{"formula": "Na3LiZn2S4", "sg": "Imm2", "case": "at 10 GPa", "xc": "DFT-PBEsol", "largest Na–ligand distance in the first coordination shell [angstrom]": 3.305, "volumetric change [%]": -17.18}
{"formula": "orthorhombic perovskite sodium trifluorozincate", "case": "-1.5% biaxial strain in the (001) plane", "xc": "DFT-r2SCAN", "largest Na–ligand distance in the first coordination shell [angstrom]": 2.709, "(001) out-of-plane strain [%]": 1.544}
{"formula": "sodium nickel dioxide", "sg": "P21/c, monoclinic", "case": "+1% biaxial strain in the (001) plane", "xc": "DFT-PBEsol", "largest Na–ligand distance in the first coordination shell [angstrom]": 2.454, "(001) out-of-plane strain [%]": -0.748}
{"formula": "orthorhombic perovskite sodium magnesium trifluoride", "case": "+3% uniaxial strain along [100]", "xc": "DFT-PBEsol", "largest Na–ligand distance in the first coordination shell [angstrom]": 2.698, "mean transverse strain ε_trans [%]": -0.782}